First-principles data

UWB4 in Cmmm by LDA (remark: doubtful) → ΔEf -0.49 eV per atom
Au6Ag5Ge in Immm by SG4 (remark: doubtful: it includes the strain energy of another functional's geometry) → ΔEf -0.03 eV per atom
BaSrPt4GeSb3 in I212121 by SevenNet-l3i5 (machine-learned potential) → ΔEf -0.79 eV per atom
Sn3S2Se4 in C2/m, sheet, 1 layer by SevenNet-0+D3(BJ) (machine-learned potential) → ΔEf -0.38 eV per atom
ordered Ti4InN2Se0.5S0.5 in Imm2 by PBEsol → ΔEf -1.43 eV per atom
Bi2SSe2 in Pnma by PBEsol → ΔEf -0.38 eV per atom
Y2RhAl4Ge2 in I4/mmm by SevenNet-0 (machine-learned potential) → ΔEf -0.79 eV per atom
BeCd4S5 in I-4 by PBEsol → ΔEf -0.71 eV per atom
Sc4Ni5Zn in P4/mmm by HSE06 (remark: doubtful: it includes the strain energy of another functional's geometry) → ΔEf -0.45 eV per atom
Ti3Te2 in I4/mmm by rVV10 → ΔEf -0.47 eV per atom
LaRuSi2 in P21/m by HSE06 (remark: doubtful: it includes the strain energy of another functional's geometry) → ΔEf -0.96 eV per atom
ordered Sr1.5Ca0.5GeO4 in Amm2 by HSE06 → ΔEf -2.53 eV per atom
VW2 in I4/mmm by HSE06 (remark: doubtful: it includes the strain energy of another functional's geometry) → ΔEf -0.11 eV per atom
trigonal silver fulminate (AgNCO) in R-3 by LDA (remark: doubtful: it includes the strain energy of another functional's geometry) → ΔEf 0.33 eV per atom
InPd4Sb3 in Imm2 by PBEsol → ΔEf -0.47 eV per atom
SrPb2O2Cl2 in C2/m by SevenNet-l3i5 (machine-learned potential) (remark: doubtful: it includes the strain energy of another functional's geometry) → ΔEf -1.71 eV per atom
Rh6CoNiAl8 in I4/mmm by SCAN (remark: doubtful: it includes the strain energy of another functional's geometry) → ΔEf -1.15 eV per atom
Sc3Hf5P8 in R-3m by r²SCAN → ΔEf -1.53 eV per atom
Cd2MgZn5Te8 in Cm by SCAN (remark: doubtful: it includes the strain energy of another functional's geometry) → ΔEf -0.53 eV per atom
Hf3Zr3GaSb2 in P-62m by PBEsol → ΔEf -0.66 eV per atom
ScGe2 in Cmcm by PET-OMat-S (machine-learned potential) → ΔEf -0.57 eV per atom
YCu2O4 in I41/a by SevenNet-l3i5 (machine-learned potential) → ΔEf -1.66 eV per atom
Co3Al2Si in P4/mmm by MACE-MPA-0 (machine-learned potential) → ΔEf -0.59 eV per atom
NiPtTe10 in C2/m by r²SCAN+rVV10 (remark: doubtful: it includes the strain energy of another functional's geometry) → ΔEf -0.11 eV per atom
Mo3Rh in Pm-3n by HSE06 → ΔEf 0.04 eV per atom
Ba3Hf3AsP5 in Cm by r²SCAN+rVV10 → ΔEf -1.33 eV per atom
Rb2WClBr5 in I4mm by PBEsol → ΔEf -1.21 eV per atom
Ru2RhCoAl4 in R3m by SevenNet-0 (machine-learned potential) → ΔEf -0.80 eV per atom
La3Cu in P4/mmm by LDA (remark: doubtful: it includes the strain energy of another functional's geometry) → ΔEf 0.02 eV per atom
Ca2LaCu in P4mm by HSE06 (remark: doubtful: it includes the strain energy of another functional's geometry) → ΔEf -0.02 eV per atom
LuAgTe2 in P-3m1 by PET-OMAD-S (machine-learned potential) → ΔEf -0.70 eV per atom
CuZnCdInS4 in I-4 by PET-OMat-S (machine-learned potential) → ΔEf -0.61 eV per atom